Simulation summary

HSE06 run on β-Si3N4 (P63/m), B on Si's site next to C on N's site, charge -1, spin 1/2, on the N site with 3 Si at a mean 1.73 Å, about Cs symmetry, nucleus: B with 3 N at 1.62 Å and 1 C at 1.64 Å, part of the defect, 1.64 Å from the atom with the most spin finished: boron-11 quadrupole coupling constant (QCC) = -1.12 MHz, η = 0.13, Voronoi spin population of the atom = -0.003 electrons, site-projected net spin of s character (PAW sphere) = -0.005 electrons, p-orbital spin population in the atom's PAW sphere = -0.014 electrons